DFT results

- amorphous SiO2 with 4.1 OH per nm², tetrakis(ethylmethylamido)hafnium adsorbed on a full inhibitor layer of bis(dimethylamino)dimethylsilane (bound by SiMe2(NMe2)2 + H* → SiC4H12N* + C2H7N; 2.1 per nm²), 1.45 nm² cell: r²SCAN+rVV10 (remark: not checked against measurements; one patch of a glass that a learned potential made; the slab has a lower form) molecular adsorption energy (negative if bound) -0.79 eV